Crystal, Space group, Case, Theory, Wavenumber of the lowest-lying optical phonon at the Brillouin zone centre (negative if imaginary) [cm-1]
wurtzite cadmium selenide, -, "under uniaxial strain of +3% in the [0001] direction, other dimensions fixed", PET-OMAD-S+D3(BJ) (machine-learned potential), 32.97
WRu, No. 123, -, PET-MAD-S 1.6 (machine-learned potential), 125.9